Computed values

Formula & Symmetry & Functional & Result \\
\hline
Sr$_2$ScAlO$_5$ & Ima2 & r²SCAN & root-mean-square displacement of Sr along one axis at 0 K 0.041 angstrom; root-mean-square displacement of Sc along one axis at 0 K 0.040 angstrom; root-mean-square displacement of Al along one axis at 0 K 0.042 angstrom; root-mean-square displacement of O along one axis at 0 K 0.060 angstrom \\
MnPtF$_6$ & R$\bar{3}$ & r2SCAN+U & root-mean-square displacement of Mn along one axis at 0 K 0.045 angstrom; root-mean-square displacement of Pt along one axis at 0 K 0.031 angstrom; root-mean-square displacement of F along one axis at 0 K 0.065 angstrom \\
MgZrPd$_2$Sb$_2$ & I$\bar{4}$2d & r²SCAN & root-mean-square displacement of Mg along one axis at 0 K 0.060 angstrom; root-mean-square displacement of Zr along one axis at 0 K 0.035 angstrom; root-mean-square displacement of Pd along one axis at 0 K 0.037 angstrom; root-mean-square displacement of Sb along one axis at 0 K 0.034 angstrom \\
Ba$_2$PrRuO$_6$ & C2/m & r²SCAN & root-mean-square displacement of Ba along one axis at 0 K 0.040 angstrom; root-mean-square displacement of Pr along one axis at 0 K 0.031 angstrom; root-mean-square displacement of Ru along one axis at 0 K 0.030 angstrom; root-mean-square displacement of O along one axis at 0 K 0.065 angstrom \\
Ba2AuBi & Fm-3m & r2SCAN+rVV10 & root-mean-square displacement of Ba along one axis at 0 K 0.044 angstrom; root-mean-square displacement of Au along one axis at 0 K 0.052 angstrom; root-mean-square displacement of Bi along one axis at 0 K 0.038 angstrom \\
Ba$_{10}$MnRu$_4$O$_{20}$ & I4/mmm & r2SCAN+U & root-mean-square displacement of Ba along one axis at 0 K 0.035 angstrom; root-mean-square displacement of Mn along one axis at 0 K 0.036 angstrom; root-mean-square displacement of Ru along one axis at 0 K 0.030 angstrom; root-mean-square displacement of O along one axis at 0 K 0.060 angstrom \\
MgFeP$_2$O$_7$ & P$\bar{1}$ & r2SCAN+U & root-mean-square displacement of Mg along one axis at 0 K 0.053 angstrom; root-mean-square displacement of Fe along one axis at 0 K 0.045 angstrom; root-mean-square displacement of P along one axis at 0 K 0.040 angstrom; root-mean-square displacement of O along one axis at 0 K 0.058 angstrom \\
BaSi$_2$As$_2$ & P4$_2$mc & r2SCAN+rVV10 & root-mean-square displacement of Ba along one axis at 0 K 0.042 angstrom; root-mean-square displacement of Si along one axis at 0 K 0.049 angstrom; root-mean-square displacement of As along one axis at 0 K 0.043 angstrom \\